Task: estimate the a mean-field microkinetic model on RPBE//rev-vdW-DF2 (worse than guessing on published processes) result for thermal ALD of Mo on Mo(110) from Mo(PhEt)2, then NH3, then H2 (doses: 10 Pa for 2 s then 100 Pa for 10 s then 100 Pa for 10 s, with 5 s purges, PhEt: ethylbenzene) (remark: this model missed its lab check; the model has no sink for the precursor's carbon, so any that stays limits growth; no growth of Mo; that may be false, as this functional puts deposition too far uphill).
Answer: net Mo loading per cycle at T = 100 °C 0.00 atoms/nm², net Mo loading per cycle at T = 200 °C 0.00 atoms/nm², net Mo loading per cycle at T = 300 °C 0.00 atoms/nm² and net Mo loading per cycle at T = 400 °C 0.00 atoms/nm²